According to ωB97M-V//r2SCAN+rVV10, the reaction O-H* + Mo(NtBu)2(NMe2)2 → O-Mo(NtBu)2(NMe2)* + HNMe2 (Mo(NtBu)2(NMe2)2 = bis(tert-butylimido)bis(dimethylamido)molybdenum) at a full inhibitor layer of acetylacetone (enol) (bound by Hacac + OH* → C5H7O2* + H2O; 3.6 per nm²) on non-crystalline Al₂O₃ with 7.2 surface OH groups per square nanometer (1.11 nm² surface unit cell) (remark: not checked against measurements; a surface atom is drawn up, over an unknown barrier; an unconfirmed saddle; one patch of a glass that a learned potential made; the slab has a lower form) has a transition-state energy relative to the separated reactants of 0.66 eV and a change in transition-state energy on inhibition, inhibited minus uninhibited, most favourable site on each surface of 1.91 eV. At the r2SCAN+rVV10 level, the reaction O-H* + MoO2Cl2 → O-MoO2Cl* + HCl at a full inhibitor layer of bis(dimethylamino)dimethylsilane (bound by SiMe2(NMe2)2 + H* → SiC4H12N* + C2H7N; 0.7 per nm²) on methylated a-SiO₂ (SiOCH model) with 2.8 Si-CH₃ and 1.4 OH per nm² (1.45 nm² surface unit cell) (remark: not checked against measurements; one patch of a glass that a learned potential made; the slab may have a lower form) shows a transition-state energy relative to the separated reactants of 0.64 eV, an activation barrier relative to the adsorbed state of 1.14 eV, an energy change of reaction from isolated reactants to adsorbed products of 0.11 eV and a reaction energy including product desorption, relative to the separated reactants of 0.38 eV. According to r2SCAN+rVV10, the reaction [CH3S]* + Hf(NMe2)4 → NMe2* + [CH3S]Hf(NMe2)3 (Hf(NMe2)4 = tetrakis(dimethylamido)hafnium) at a full inhibitor layer of methanethiol (bound by MeSH → CH3S* + ½ H2; 6.1 per nm²), less one molecule per cell, on bare copper(111) (1.48 nm² surface unit cell) (remark: not checked against measurements) has a transition-state energy relative to the separated reactants of -0.14 eV, an activation barrier relative to the adsorbed state of 0.65 eV, an energy change of reaction from isolated reactants to adsorbed products of -0.42 eV and a reaction energy including product desorption, relative to the separated reactants of 1.05 eV. At the optB88-vdW//r2SCAN+rVV10 level, the reaction [C2H6N]* + HfCl4 → Cl* + [C2H6N]HfCl3 at a full inhibitor layer of bis(dimethylamino)dimethylsilane (bound by SiMe2(NMe2)2 → SiC4H12N* + C2H6N*; 1.3 per nm²) on bare tungsten(110) (1.48 nm² surface unit cell) (remark: not checked against measurements) shows a transition-state energy relative to the separated reactants of 0.08 eV, an activation barrier relative to the adsorbed state of 0.60 eV, an energy change of reaction from isolated reactants to adsorbed products of -0.62 eV and a reaction energy including product desorption, relative to the separated reactants of 0.20 eV. At the HSE06-D3(BJ)//r2SCAN+rVV10 level, the reaction O-[C4H12NSi]* + Hf(MeCp)2Me(OMe) → O-Hf(MeCp)2(OMe)* + [C4H12NSi]Me (Hf(MeCp)2Me(OMe) = methoxo(methyl)bis(methylcyclopentadienyl)hafnium) at a full inhibitor layer of bis(dimethylamino)dimethylsilane (bound by SiMe2(NMe2)2 + H* → SiC4H12N* + C2H7N; 1.7 per nm²), less one molecule per cell, on amorphous HfO2 with 6.7 OH per nm² (1.19 nm² cell) (remark: not checked against measurements; an unconfirmed saddle; one patch of a glass that a learned potential made; other bonds change too) shows a transition-state energy relative to the separated reactants of 1.58 eV and an activation barrier relative to the adsorbed state of 3.24 eV. According to rev-vdW-DF2//r2SCAN+rVV10, the reaction HfI4 → HfI3* + I* at a full inhibitor layer of acetic acid (bound by AcOH → C2H3O2* + ½ H2; 7.6 per nm²), less one molecule per cell, on bare ruthenium(0001) (1.57 nm² surface unit cell) (remark: not checked against measurements; from a constrained structure, not a true saddle; the top may be a constrained point on the way into the layer) has a transition-state energy relative to the separated reactants of 0.31 eV and a change in transition-state energy on inhibition, inhibited minus uninhibited, most favourable site on each surface of 5.24 eV. At the optB88-vdW//r2SCAN+rVV10 level, the reaction N-H* + HfCl4 → N-HfCl3* + HCl at a full inhibitor layer of methanesulfonic acid (bound by MeSO3H + NH2* → CH3SO3* + NH3; 3.4 per nm²) on amorphous Si3N4 with 4.3 NH2 and 4.3 NH per nm² (1.16 nm² cell) (remark: not checked against measurements; its edge-sharing tetrahedra may be unusually reactive; one patch of a glass that a learned potential made; the slab has a lower form) shows a transition-state energy relative to the separated reactants of 1.00 eV, an activation barrier relative to the adsorbed state of 2.36 eV, a change in transition-state energy on inhibition, inhibited minus uninhibited, most favourable site on each surface of 2.22 eV, an energy change of reaction from isolated reactants to adsorbed products of -0.28 eV and a reaction energy including product desorption, relative to the separated reactants of 0.03 eV.